Simulation summary

crystal & case & functional & remark & result \\
\hline
amorphous Ga-Zn oxide (Ga:Zn = 1:1) & O atom (neighbours Ga at 1.79 Å (which has 4 O), Ga at 1.81 Å (5 O), Zn at 2.03 Å (4 O)), defect-free, quenched sample 3 & LAK ΔSCF on r²SCAN geometries & not checked against measurements; a learned potential made the glass & core-level O 1s binding-energy shift (relative to its element's mean in the defect-free film) -0.69 eV \\
O vacancy near the interface of amorphous Al₂O₃ on one-layer WSe₂ & layer: amorphous Al₂O₃, distance from interface 2: 2.1 Å, bonded atoms: 3 Al & TASK & one site in one model; a metastable level in HSE06; not converged with the cell's size; a lower structure may be missing; the same calculation in HSE06 missed its lab check & transition level above valence band of monolayer WSe2 (+2/+1) 0.40 eV \\